Compound & Case & Method & Remark & Orders of magnitude by which uptake on Ru(0001) is faster than on SiO2 at 150 °C & Orders of magnitude by which uptake on Ru(0001) is faster than on SiO2 at 250 °C & Orders of magnitude by which uptake on Ru(0001) is faster than on SiO2 at 350 °C \\
\hline
bare Ru(0001) as against amorphous SiO2 with 4.1 × 10¹⁴ OH/cm² & initial uptake of HfI4 after the inhibitor butanal (100 Pa; a layer with a one-molecule gap in each cell wherever it stays), precursor at 10 Pa & transition-state theory on r2SCAN+rVV10 (no better than guessing on published processes) & this method missed its lab check on sticking probabilities; first steps on ideal surfaces, not a film's selectivity; one patch of a glass that a learned potential made; the reference surface relaxed to a lower form; the slab has a lower form; this approach missed its lab check on selectivity; uptake on Ru(0001) may be too high & 0.0 & 0.0 & 0.0 \\